mono-H-terminated Si(100)-(2×1) (one H bonded to each dimer atom), etch step (*Si)2(*SiH)SiH + HCl(g) → (*Si)2(*SiH)SiCl + H2(g) (HCl replacing H), 1.18 nm² supercell by ωB97M-V//r²SCAN+rVV10 (remark: not checked against measurements) → adsorption energy E_ads prior to reaction, with negative values for exothermic adsorption -0.19 eV, reaction energy ΔE = E(separated products) − E(separated reactants) -0.80 eV, energy change from the separated reactants to the products as adsorbed, desorption not included -0.86 eV, ΔE_des of the gaseous product 0.06 eV
pristine W(110), HfCl4 adsorbed on a full inhibitor layer of 1,3-diisopropylimidazol-2-ylidene (bound by IiPr → C9H15N2* + ½ H2; 1.3 per nm²), less one molecule per cell,, surface cell area 1.48 nm² by r²SCAN+rVV10 (remark: not checked against measurements) → molecular adsorption energy (negative if bound) -3.27 eV
pristine Ru(0001), reaction Ru(tmm)(CO)3 → Ru(tmm)(CO)2* + CO* (Ru(tmm)(CO)3 = tricarbonyl(trimethylenemethane)ruthenium) at a full inhibitor layer of benzaldehyde (bound by benzaldehyde → C7H5O* + ½ H2; 2.5 per nm²), less one molecule per cell,, supercell area 1.57 nm², p_gas = 10 Pa by transition-state theory on rev-vdW-DF2//r²SCAN+rVV10 (remark: not checked against measurements; from a constrained structure, not a true saddle; the inhibitors move aside, over an unknown barrier; the rate leaves out the wait in a deeper state, so may be far too fast; the top may be a constrained point on the way into the layer; with estimated vibrations) → log10 of the rate constant from the adsorbed state in s⁻¹ at 250 °C 6.7
otherwise H-terminated GaN(0001) with one Si atom substituted at the nearest equivalent top-layer site not bonded to the reaction site, reaction CH3* + H* → CH4(g) (recombinative desorption) at two neighbouring top atoms (Ga-CH3 and Ga-H), 3/4 ML H, 1.05 nm² supercell by rev-vdW-DF2//r²SCAN+rVV10 (remark: not checked against measurements; includes a rearrangement after desorption; its electronic state is in doubt) → energy of desorption of the gaseous product -0.13 eV